First-principles data

| Crystal | Space group | Case | measured | Method | Remark | Result |
|---|---|---|---|---|---|---|
| CaSrTi2O6 | Pmm2 | +2.25% uniaxial strain along [100] | - | DFT (PBE) | - | atomic volume 12.3 Å³ per atom |
| monoclinic HfSeTe | #12 | -0.5% uniaxial strain along [010] | - | PBE+D3(BJ) | - | lattice parameter a 14.26 Å; unit cell dimension b 3.787 Å; c-axis lattice parameter 6.594 Å; calculated density 7.984 g/cm3; average nearest-neighbor distance 2.731 Å; d_min(Te–first shell) 2.884 Å |
| InGa3Al2N6 | Cm | +3% biaxial strain in the (010) plane | - | SCAN | doubtful | hole effective mass (harmonic mean over directions) 0.605 m_e |
| body-centered tetragonal ZnO | - | -1% uniaxial strain along [001] | - | RPBE | - | min. optical phonon freq. at Γ (imag. as negative) 58.26 cm-1 |
| La2TiO5 | Pnma | +2.4% uniaxial strain along [100] | - | r2SCAN meta-GGA | - | strain energy 3.132 meV per atom; σ (uniaxial, tension positive) 2.900 GPa |
| trigonal ZrSiC₂ | #156 | - | - | PET-OMat-S (machine-learned potential) | - | enthalpy of formation -0.05 eV per atom |
| LuPrSn6 | P4/mmm | +1.6% biaxial strain in the (001) plane | - | DFT (PBE) | - | DOS within ~0.2 eV of E_F 0.950 states/eV per atom; spin polarisation near the Fermi level 45.16 %; highest spin moment of any atom 2.112 μB; strain energy 1.798 meV per atom; mean in-plane normal stress in the tension-positive convention 0.899 GPa |
| rock-salt NbC | #225 | - | formation enthalpy -140.6 kJ/mol, or -0.7286 eV/atom (fcc, 298 K) | DFT (PBE) | - | enthalpy of formation -0.64 eV per atom |
| orthorhombic Fe₅Ni | #65 | -0.75% biaxial strain in the (001) plane | - | EAM (force field) | - | strain energy 1.524 meV per atom; mean in-plane normal stress in the tension-positive convention -2.907 GPa |
| tetragonal Hf₂Ag | #139 | - | - | RPBE | - | enthalpy of formation -0.11 eV per atom |
| trigonal Li₆TiCr₂F₁₈ | #164 | - | - | PBE+U | - | lattice parameter a 8.711 Å; c-axis lattice parameter 4.492 Å |
| hexagonal AlMoGeN | #187 | at 1.5 GPa | - | rev-vdW-DF2 | doubtful | c-axis lattice parameter 15.37 Å |
| Ti4SeS7 | - | sheet, +0.75% uniaxial strain along a shortest lattice vector | - | DFT (PBEsol) | - | z_max − z_min of the atomic positions 3.043 Å |
| monoclinic PtNi₇Ge₂Si₆ | #6 | +1.2% biaxial strain in the (010) plane | - | DFT (PBEsol) | - | maximum first-shell bond length around silicon 2.756 Å; out-of-plane strain normal to (010) -1.452 % |
| trigonal GeSi₂C₃ | #156 | - | - | DFT (PBE) | - | hole effective mass (harmonic mean over directions) 0.509 m_e |
| trigonal ZrHf₂C₂Si | #156 | -3.6% biaxial strain in the (0001) plane, other dimensions held | - | DFT (PBE) | - | DOS within ~0.2 eV of E_F 0.238 states/eV per atom |
| LiInO2 | P4/mmm | at 15 GPa | - | vdW-DF2 | - | DOS within ~0.2 eV of E_F 0.110 states/eV per atom |
| tetragonal SrCaGa₂H₂F₈ | #139 | +2% biaxial strain in the (100) plane | - | PBE0@PBE | - | calculated E_g 6.97 eV |
| Mn2NiZnAl4 | Pmmm | - | - | DFT (PBE) | - | enthalpy of formation -0.28 eV per atom |
| monoclinic GeSn₂N₄ | #11 | +3% uniaxial strain along [001], other dimensions held | - | r2SCAN meta-GGA | - | average nearest-neighbor distance 1.937 Å; d_min(N–first shell) 1.846 Å; maximum first-shell bond length around nitrogen 2.082 Å |
| monoclinic Sr₂MgTeO₆ | #12 | - | - | DFT (PBEsol) | - | lattice parameter a 9.686 Å; unit cell dimension b 5.591 Å; c-axis lattice parameter 5.637 Å; calculated density 5.652 g/cm3; average nearest-neighbor distance 2.064 Å; angle β between the conventional lattice vectors a and c 125.4 ° |
| monoclinic GeSi₃ | #8 | - | - | r2SCAN meta-GGA | doubtful: it includes the strain energy of another functional's geometry | enthalpy of formation 0.01 eV per atom |
| LiGaGe | P63mc | +2% biaxial strain in the (0001) plane, other dimensions held | - | DFT (PBE) | - | DOS within ~0.2 eV of E_F 0.104 states/eV per atom |
| ScGe2SbTe5 | P3m1 | -1% biaxial strain in the (0001) plane | - | rev-vdW-DF2 | - | lattice parameter a 4.173 Å; c-axis lattice parameter 17.19 Å; calculated density 6.087 g/cm3; average nearest-neighbor distance 2.922 Å; d_min(Sb–first shell) 2.966 Å; maximum first-shell bond length around antimony 3.256 Å |